reaction Cu(hfac)(vtms)* → Cu(hfac)* + vtms* on Al-terminated θ-CuAl2(001) precovered with 5.5 C2H5 per nm², 1.83 nm² cell, hfac: hexafluoroacetylacetonate, vtms: vinyltrimethylsilane, SiC5H12 by RPBE//rev-vdW-DF2 (remark: the surface itself rearranges; no saddle was found on the path; it binds differently on the clean surface; the clean surface's value is doubtful) -> ΔE$_{max}$ of the proposed path (covered − clean surface, gas-phase reference) 2.09 eV